{"compound": "SnGa3Ni4Sr2", "space_group": "C222, #21", "system": "substitutional Fe on the Ni site (site 2 of 3), 1/12 substitution", "method": "HSE06", "remark": "doubtful", "substitution energy E_sub [eV]": 0.4}
{"compound": "CoTiSi", "space_group": "P-62m, #189", "system": "substitutional Li on the Co site, 1/9 substitution", "method": "SevenNet-l3i5 (machine-learned potential)", "substitution energy E_sub [eV]": 1.0}
{"compound": "AlZn2NO2", "space_group": "Cmc21, #36", "system": "substitutional Pb on the Al site, 1/6 substitution", "method": "HSE06", "remark": "doubtful: it includes the strain energy of another functional's geometry", "substitution energy E_sub [eV]": 6.9}
{"compound": "Ga5InSb6", "space_group": "P2, #3", "system": "substitutional Sn on the Ga site (site 2 of 3), 1/10 substitution", "method": "MACE-MPA-0 (machine-learned potential)", "substitution energy E_sub [eV]": 0.5}
{"compound": "Al4Ga3P2As5", "space_group": "I-4m2, #119", "system": "substitutional Zn on the Al site (next to 2 As and 2 P), 1/8 substitution", "method": "PET-OMat-S (machine-learned potential)", "substitution energy E_sub [eV]": 1.0}
{"compound": "orthorhombic Cu2GeSe3", "system": "substitutional Si on the Se site (next to 2 Cu and 2 Ge), 1/15 substitution", "method": "HSE06", "substitution energy E_sub [eV]": 1.9}
{"compound": "Al3GaAs3Sb", "space_group": "Amm2, #38", "system": "substitutional Be on the Al site (next to 2 As and 2 Sb), 1/12 substitution", "method": "HSE06", "remark": "doubtful: it includes the strain energy of another functional's geometry", "substitution energy E_sub [eV]": 1.1}
{"compound": "chalcopyrite CuBSe2", "system": "substitutional P on the Cu site, 1/8 substitution", "method": "r²SCAN", "substitution energy E_sub [eV]": 3.3}
{"compound": "NbTi2B4", "space_group": "Immm, #71", "system": "substitutional Sn on the Nb site, 1/5 substitution", "method": "optB88-vdW", "remark": "doubtful: it includes the strain energy of another functional's geometry", "substitution energy E_sub [eV]": 6.2}
{"compound": "CoMoTi2", "space_group": "Fm-3m, #225", "system": "substitutional vanadium on the Ti site, 1/16 substitution", "method": "PET-OMat-S (machine-learned potential)", "substitution energy E_sub [eV]": 0.2}
{"compound": "Y3SbO7", "space_group": "Cmcm, #63", "system": "substitutional Ge on the Sb site, 1/4 substitution", "method": "PBEsol", "substitution energy E_sub [eV]": 1.1}
{"compound": "NaTlS3", "space_group": "Cm", "system": "P substituting for S (next to 2 S), 1 in 18", "method": "PBEsol", "substitution energy E_sub [eV]": 0.2}